First-principles data

Within HSE06 on r2SCAN geometries, a Ga atom (bonded to 4 O at 1.83 to 1.92 Å) in amorphous mixed oxide of indium, gallium and zinc in the atomic proportions 2:1:2 (defect-free, quenched sample 4) (remark: such values missed their lab check; a learned potential made the glass) is found to have a ⁷¹Ga quadrupolar coupling constant C_Q of 13.0 MHz. Within r²SCAN, a Ga atom (bonded to 4 O; 3.95 Å from the defect) at an O vacancy holding one H (charge +1; as H on metal; the missing O was bonded to 1 Ga and 3 Zn; nearest metals Ga at 1.9 Å, Zn at 2.1 Å, Zn at 2.7 Å, Zn at 3.3 Å and Zn at 3.4 Å) in low-density amorphous structure of InGaZnO4 at 5.53 grams per cubic centimetre (remark: such values missed their lab check; a learned potential made the glass) is found to have a ⁷¹Ga quadrupolar coupling constant C_Q of 23.7 MHz and an asymmetry parameter of the nuclear quadrupole interaction of 0.15. Within LAK on r2SCAN geometries, a Ga atom (bonded to 4 O and 1 H; to 5 O without the defect; 1.75 Å from the defect) at an O vacancy holding one H (charge +1; as H on metal; the missing O was bonded to 3 Ga; nearest metals Ga at 1.8 Å, Ga at 1.8 Å, Ga at 2.2 Å, Ga at 3.5 Å and Ga at 3.9 Å) in amorphous In-Ga oxide (In:Ga = 1:5) (remark: such values missed their lab check; a learned potential made the glass) is found to have a ⁷¹Ga quadrupolar coupling constant C_Q of -23.5 MHz. Within LAK on r2SCAN geometries, a Ga atom (bonded to 4 O; 3.82 Å from the defect) at an O vacancy (charge 0; the missing O was bonded to 3 In and 1 Ga; nearest metals In at 1.9 Å, In at 2.2 Å, In at 2.5 Å, Ga at 3.1 Å and Ga at 3.5 Å) in amorphous indium-gallium oxide (3:1 In:Ga) (remark: such values missed their lab check; a learned potential made the glass; it may ionize in a larger cell; includes a lasting rearrangement of the glass) is found to have a ⁷¹Ga quadrupolar coupling constant C_Q of -8.6 MHz. A Ga atom (bonded to 5 O; 3.72 Å from the defect) at interstitial H (charge -1; as H on metal; nearest metals Ga at 1.6 Å, Ga at 2.3 Å, Zn at 2.6 Å, Zn at 3.1 Å and Zn at 3.3 Å) in amorphous mixed oxide of indium, gallium and zinc in the atomic proportions 1:3:6 was studied in LAK on r2SCAN geometries (remark: such values missed their lab check; a learned potential made the glass; usually not the lowest form at this charge), where its ⁷¹Ga quadrupolar coupling constant C_Q equals 14.9 MHz. Within r2SCAN with semicore states, a Ga atom (bonded to 4 O at 1.79 to 1.91 Å) in amorphous mixed oxide of indium, gallium and zinc in the atomic proportions 1:1:4 (defect-free, quenched sample 1) (remark: such values missed their lab check; a learned potential made the glass) is found to have a ⁷¹Ga quadrupolar coupling constant C_Q of -27.9 MHz. Within LAK on r2SCAN geometries, a Ga atom (bonded to 5 O at 1.81 to 2.25 Å) in amorphous Ga2O3 (a-Ga2O3) (defect-free, quenched sample 1) (remark: such values missed their lab check; a learned potential made the glass) is found to have a ⁷¹Ga quadrupolar coupling constant C_Q of 22.0 MHz. A Ga atom (bonded to 5 O; to 4 O without the defect; 2.35 Å from the defect) at interstitial H (charge +1; as a hydroxyl; nearest metals Ga at 2.4 Å, Zn at 2.6 Å, In at 2.6 Å, Ga at 2.7 Å and Zn at 2.9 Å) in amorphous In-Ga-Zn oxide (In:Ga:Zn = 1:3:2) was studied in LAK on r2SCAN geometries (remark: such values missed their lab check; a learned potential made the glass), where its ⁷¹Ga quadrupolar coupling constant C_Q equals -12.6 MHz. Within HSE06 on r2SCAN geometries, a Ga atom (bonded to 4 O; 2.76 Å from the defect) at interstitial H (charge -1; as a hydroxyl; nearest metals Ga at 2.3 Å, Ga at 2.8 Å, In at 2.9 Å, Zn at 2.9 Å and In at 3.3 Å) in amorphous mixed oxide of indium, gallium and zinc in the atomic proportions 2:2:1 (remark: such values missed their lab check; a learned potential made the glass; metals trap two of the electrons, and in HSE06 such forms are almost never as stable as charge +1; includes a lasting rearrangement of the glass) is found to have a ⁷¹Ga quadrupolar coupling constant C_Q of -15.5 MHz. A Ga atom (neighbours O at 1.84, 1.84, 1.86 and 1.87 Å; nearest metal Ga at 2.91 Å; 2.25 Å from the defect) at an O vacancy (charge +2; the missing O was bonded to 1 In and 2 Ga; nearest metals Ga at 2.2 Å, In at 2.3 Å, Ga at 2.4 Å, Ga at 3.4 Å and Zn at 3.5 Å) in amorphous mixed oxide of indium, gallium and zinc in the atomic proportions 2:3:1 was studied in HSE06 on r2SCAN geometries (remark: such values missed their lab check; a learned potential made the glass), where its ⁷¹Ga quadrupolar coupling constant C_Q equals 25.7 MHz and its asymmetry parameter of the nuclear quadrupole interaction equals 0.44. A Ga atom (bonded to 4 O; 3.28 Å from the defect) at interstitial H (charge -1; as a hydroxyl; nearest metals Ga at 2.6 Å, Zn at 2.7 Å, Ga at 3.1 Å, Ga at 3.2 Å and Ga at 3.3 Å) in amorphous gallium-zinc oxide (5:1 Ga:Zn) was studied in HSE06 on r2SCAN geometries (remark: such values missed their lab check; a learned potential made the glass; metals trap two of the electrons, and in HSE06 such forms are almost never as stable as charge +1; includes a lasting rearrangement of the glass), where its ⁷¹Ga quadrupolar coupling constant C_Q equals 25.8 MHz. A Ga atom (bonded to 4 O at 1.85 to 1.88 Å) in amorphous In-Ga-Zn oxide (In:Ga:Zn = 1:2:1) (defect-free, quenched sample 2) was studied in r2SCAN with semicore states (remark: such values missed their lab check; a learned potential made the glass), where its ⁷¹Ga quadrupolar coupling constant C_Q equals -6.5 MHz. Within r²SCAN, a Ga atom (bonded to 5 O at 1.87 to 2.15 Å) in amorphous mixed oxide of indium, gallium and zinc in the atomic proportions 1:1:2 (defect-free, quenched sample 4) (remark: such values missed their lab check; a learned potential made the glass) is found to have a ⁷¹Ga quadrupolar coupling constant C_Q of -12.2 MHz and an asymmetry parameter of the nuclear quadrupole interaction of 0.57. A Ga atom (with a share of the trapped electrons; neighbours O at 1.84, 1.85 and 1.94 Å; nearest metal In at 2.81 Å; 2.66 Å from the defect) at interstitial H (charge -1; as a hydroxyl; nearest metals In at 2.6 Å, Ga at 2.7 Å, In at 2.7 Å, In at 2.7 Å and In at 2.8 Å) in amorphous mixed oxide of indium, gallium and zinc in the atomic proportions 10:1:1 was studied in HSE06 on r2SCAN geometries (remark: such values missed their lab check; a learned potential made the glass; it may ionize in a larger cell; metals trap two of the electrons, and in HSE06 such forms are almost never as stable as charge +1), where its ⁷¹Ga quadrupolar coupling constant C_Q equals -18.4 MHz and its asymmetry parameter of the nuclear quadrupole interaction equals 0.69. Within LAK on r2SCAN geometries, a Ga atom (bonded to 4 O; 3.23 Å from the defect) at an O vacancy (charge +2; the missing O was bonded to 1 Ga and 2 Zn; nearest metals Zn at 2.0 Å, Ga at 2.0 Å, Zn at 2.5 Å, Zn at 3.2 Å and Ga at 3.2 Å) in amorphous gallium-zinc oxide (1:5 Ga:Zn) (remark: such values missed their lab check; a learned potential made the glass) is found to have a ⁷¹Ga quadrupolar coupling constant C_Q of 25.9 MHz.